DFT (r2SCAN) predicts that ScFe6Co6 [R-3m] has an enthalpy of formation of -0.17 eV atom⁻¹. r²SCAN+D4 gives HSI [#4] an enthalpy of formation of 0.01 eV atom⁻¹. DFT (r2SCAN) gives orthorhombic CaGeO3 perovskite an enthalpy of formation of -2.47 eV atom⁻¹. In the lab, CaGeO3 (triclinic, P-1) shows a formation enthalpy of -1285.3 kJ/mol (298 K). r²SCAN+rVV10 gives RbMn4AsTe3 [#38] an enthalpy of formation of -0.66 eV atom⁻¹. r²SCAN+rVV10 predicts that BePO3F [#12] has an enthalpy of formation of -2.77 eV atom⁻¹. DFT (r2SCAN) gives manganese rhodium tin germanide (Mn2Rh4SnGe) [#129] an enthalpy of formation of -0.59 eV atom⁻¹. r²SCAN+rVV10 predicts that cesium palladium selenide (Cs2PdSe4) [#63] has an enthalpy of formation of -0.84 eV atom⁻¹. DFT (r2SCAN) predicts that KCuF2 [I41/amd] has an enthalpy of formation of -2.01 eV atom⁻¹. r²SCAN+rVV10 predicts that Pb(OH)2 [#33] has an enthalpy of formation of -1.12 eV atom⁻¹. In experiments on Pb(OH)2 (phase not stated), the formation enthalpy is -515.9 kJ/mol (298 K, precipitated). r²SCAN+D4 predicts that copper fluoride (CuF2) [#60] has an enthalpy of formation of -1.82 eV atom⁻¹. In experiments on CuF2 (P21/c), the formation enthalpy is -542.7 kJ/mol (298 K). DFT (r2SCAN) gives lead copper nickel fluoride (PbCuNiF6) [#4] an enthalpy of formation of -2.17 eV atom⁻¹. DFT (r2SCAN) gives potassium platinum arsenide (KPtAs) [#193] an enthalpy of formation of -0.58 eV atom⁻¹. r²SCAN+U predicts that KCrBr2F2 [#13] has an enthalpy of formation of -2.19 eV atom⁻¹. r²SCAN+U predicts that Y2Cr3O12 [P-4] (no spin) has an enthalpy of formation of -2.33 eV atom⁻¹. DFT (PBEsol) predicts that thallium indium telluride (Tl4InTe3) [#1] has an enthalpy of formation of -0.26 eV atom⁻¹. r²SCAN+rVV10 gives O3-type KCrO2 an enthalpy of formation of -2.21 eV atom⁻¹. DFT (PBE) gives NaSbF6 [R-3] an enthalpy of formation of -2.50 eV atom⁻¹. Measurements on NaSbF6 (Fm-3m) find a formation enthalpy of -2060 kJ/mol (298 K). r²SCAN+rVV10 gives Cd3Si13P12Cl10 [#143] an enthalpy of formation of -0.63 eV atom⁻¹. r²SCAN+U predicts that lithium chromium oxide (LiCrO2) [#156] has an enthalpy of formation of -2.37 eV atom⁻¹. r²SCAN+rVV10 gives K2NaCoCl6 [C2/m] an enthalpy of formation of -1.71 eV atom⁻¹. DFT (PBE) gives rubidium vanadium chloride (RbVCl3) [#194] an enthalpy of formation of -1.59 eV atom⁻¹. DFT (r2SCAN) gives barium zinc ruthenium oxide (Ba4ZnRuO8) [#12] an enthalpy of formation of -2.28 eV atom⁻¹. DFT (r2SCAN) predicts that the Fe-Co-Pt compound Fe11Co3Pt2 [#221] has an enthalpy of formation of -0.16 eV atom⁻¹. r²SCAN+D4 gives As2Te3 [#164] an enthalpy of formation of 0.02 eV atom⁻¹. Measurements on As2Te3 (C2/m) find a formation enthalpy of -38 kJ/mol.